Computed values

Q: What does r2SCAN give for TiVMnCo (space group P4mm)?
A: The unscreened Drude ħω_p is 3.67 eV, the smallest eigenvalue of the unscreened plasma frequency tensor is 3.60 eV, the lowest plasmon energy is 10.60 eV, the solar absorptivity of the opaque material is 42 %, the visible light transmission (VLT) through a 10 nm film is 10 % and the width of the hyperbolic region is 0.00 eV.

Q: What does r2SCAN give for ScNiCuSn (space group F-43m)?
A: The real relative permittivity (n² − k²) at 633 nm is 1.8 and the imaginary part of the dielectric function at 633 nm is 25.

Q: What does r2SCAN+rVV10 give for PbTeS$_{3}$ (space group Pnma)?
A: The main component V$_{zz}$ of the EFG tensor at Pb is 7.29 ×10²¹ V/m², the electric field gradient asymmetry η at the lead nucleus is 0.76, the main component V$_{zz}$ of the EFG tensor at Te is -11.0 ×10²¹ V/m² and the electric field gradient asymmetry η at the tellurium nucleus is 0.43.

Q: What does r2SCAN give for NdNiGe$_{2}$ (space group Cmcm)?
A: The single-crystal elastic constant C44 is 68.5 GPa, the single-crystal elastic constant C55 is 54.3 GPa and the single-crystal elastic constant C66 is 64.5 GPa.

Q: What does r2SCAN give for Pd$_{6}$Bi$_{2}$P (space group Fm$\bar{3}$m)?
A: The mean Bader atomic volume of palladium is 17.4 Å3, the mean Bader atomic volume of bismuth is 21.8 Å3 and the mean Bader atomic volume of phosphorus is 11.8 Å3.

Q: What does r2SCAN give for Ag$_{4}$ZnF$_{6}$ (space group P4/mnc)?
A: The calculated E$_{g}$ (direct) is 1.12 eV.

Q: What does r2SCAN give for Sr$_{2}$CuAu$_{4}$Si$_{3}$ (space group P$\bar{4}$m2)?
A: The real relative permittivity (n² − k²) at 633 nm is -1.5 and the imaginary part of the dielectric function at 633 nm is 15.

Task: estimate the r2SCAN result for Sr2CaMg (space group P4mm).
Answer: G 9.5 GPa, E-modulus 23.9 GPa, Poisson's ratio ν 0.26, density 2.28 g/cm³, hydrostatic bulk modulus 16.7 GPa and universal elastic anisotropy (A$_{U}$) 1.0

Task: estimate the r2SCAN+rVV10 result for FrNa$_{2}$NbS$_{4}$ (space group I$\bar{4}$2m).
Answer: calculated band gap 2.5 eV

Task: estimate the r2SCAN+rVV10 result for CsTlPdCl$_{4}$ (space group Pmmm).
Answer: enthalpy of formation -1.3 eV atom⁻¹

Q: What does r2SCAN give for LaAu3Zn2 (space group Cmcm)?
A: The V/N is 20 Å3/atom.

Task: estimate the r2SCAN result for HfTi$_{5}$Mn$_{4}$ (space group P4/mmm).
Answer: unscreened Drude ħω_p 3.99 eV, smallest eigenvalue of the unscreened plasma frequency tensor 2.22 eV, lowest plasmon energy 9.58 eV, solar absorptivity of the opaque material 42 %, visible light transmission (VLT) through a 10 nm film 26 % and width of the hyperbolic region 0.00 eV